Simulation summary

We ran r²SCAN with a full core hole on an O atom (neighbours Ga at 1.83 Å (which has 4 O), Ga at 1.85 Å (4 O), Zn at 1.97 Å (4 O)) in amorphous InGaZnO4 generated with a cooling rate of 3 K/ps (quenched sample no. 3, free of defects, convolved with a 1 eV broadening function, energies calibrated on the observed peak of ZnO) (remark: such values missed their lab check; a learned potential made the glass) and found that its leading-edge position of the O K-edge XAS at σ_abs = 0.25 Mb is 532.85 eV, its center of mass of the O K-edge XAS spectrum between 528 and 548 eV is 538.75 eV, its energy position of peak 1 of 3 in the O K-edge X-ray absorption near-edge structure is 535.2 eV, its absorption peak position E_peak at the O K edge (peak 2 of 3) is 537.9 eV and its O K-edge photoabsorption peak location (no. 3 of 3) is 545.0 eV.
We ran ωB97X-D3(BJ) on the gas-phase reaction HfCl4 + Si(OH)(NH2)3 → Hf(OSi(NH2)3)Cl3 + HCl (second reactant: a molecular model of a silanol on nitride; surface modeled: silicon nitride) and found that its length of the newly formed H–Cl bond in the second product is 1.28 angstrom and its H–Cl Mayer bond order in the second product (new bond) is 0.99.
When As in place of one Si atom 5.1 Å below the Si-terminated C49-TiSi2(021) surface (axes a < c < b) is calculated with rev-vdW-DF2 (remark: this method missed its lab check on pure metals; the real surface would probably be partly covered by its own adatoms), the substitution energy of As for Si (As referenced to gas-phase AsH3 minus 3/2 H2, Si to solid Si) is -0.54 eV.
We ran DD-r²SCAN + one-dimensional multiphonon theory with HSE06 coupling on interstitial F next to interstitial H in monoclinic HfO2 [P21/c] (net spin 1 μB at charge -1 and 0 μB at charge -2, in a metastable form at charge -2) (remark: one charge is never the lowest (negative U); the pair isn't bound at some charges; such values missed their lab check badly, and real capture can be far faster) and found that its direct non-radiative multiphonon capture cross-section for electrons at room temperature, defect initially in charge state -1 is 4.6e-17 cm².
When H2 adsorbed on the W(110) surface is calculated with rev-vdW-DF2 (remark: this method missed its lab check), the adsorption energy ΔE_ads (exothermic negative) is -0.43 eV.
When t-phase ZrO2 (P42/nmc) with 6.25% Sm (cation-site basis) and 1.56% compensating O vacancies (O-site basis) (no applied stress, one SQS realization with cell contents Zr30Sm2O63) is calculated with LDA (remark: not checked against measurements), the shortest lattice parameter of the pseudocubic cell is 5.053 angstrom, the middle pseudocubic lattice parameter is 5.067 angstrom and the longest pseudocubic lattice parameter is 5.101 angstrom.
When an isolated neutral Mn–I atom pair (state: lowest found, energy reference: free atoms) is calculated with scalar-relativistic ωB97M-V (remark: not checked against measurements), the potential energy of interaction with the atoms 2.2 Å apart is -1.359 eV.
When a freestanding (100)-oriented Hf0.5Zr0.5O2 thin film 6 cation layers thick, cut from the ferroelectric orthorhombic Pca2_1 phase (polar axis along c, alternating Hf and Zr planes, clean surfaces) is calculated with r²SCAN+rVV10 (remark: not checked against measurements), the average bond length in cation layer 1 from the positive polar surface is 2.052 angstrom, the average bond length in cation layer 2 from the positive polar surface is 2.113 angstrom, the average bond length in cation layer 3 from the positive polar surface is 2.127 angstrom, the average bond length in cation layer 4 from the positive polar surface is 2.128 angstrom, the average bond length in cation layer 5 from the positive polar surface is 2.115 angstrom and the average bond length in cation layer 6 from the positive polar surface is 2.050 angstrom.
We ran r2SCAN on an N vacancy near the interface of Al2O3 on Al0.25Ga0.75N(0001) (6.1 Å into the Al0.25Ga0.75N from interface 2, the N face, (000-1), of Al0.25Ga0.75N against Al2O3, total charge +2, reaction: H in the N vacancy → the vacancy + H on a nearby anion) (remark: one path at one site in one model; not checked against measurements) and found that its forward activation energy is 2.24 eV.
We ran LDA on Sr5Ti4O13 in the Ruddlesden-Popper structure ((001) film clamped to the lattice of SrMoO3, space group Cmc21, the ideal Ruddlesden-Popper cell's axes a ≤ b) (remark: not checked against measurements) and found that its length of lattice vector a is 3.919 angstrom, its unit-cell dimension b is 3.919 angstrom, its c lattice parameter is 34.999 angstrom, its formula unit volume Vfu is 268.78 Å^3 and its average inter-octahedral bond angle at the shared anions is 171.5 degrees.
We ran LDA on ZrO2 with the monoclinic P21/c structure, Al acceptors on 6.25% of the cation sublattice, O-site vacancies (1.56%) providing charge compensation (-1% biaxial strain relative to the polar phase's (001) plane, lowest-energy orientation for this phase, one Zr30Al2O63 SQS cell) (remark: not checked against measurements) and found that its relative energy with respect to the ferroelectric Pca2_1 film is -19.8 meV per formula unit.
When ion-pair production in the gas phase (e + WS3 → WS2⁺ + S⁻ + e) is calculated with PBE0-D3(BJ)//ωB97X-D3(BJ) (remark: not checked against measurements), the 0 K thermochemical threshold energy is 10.74 eV.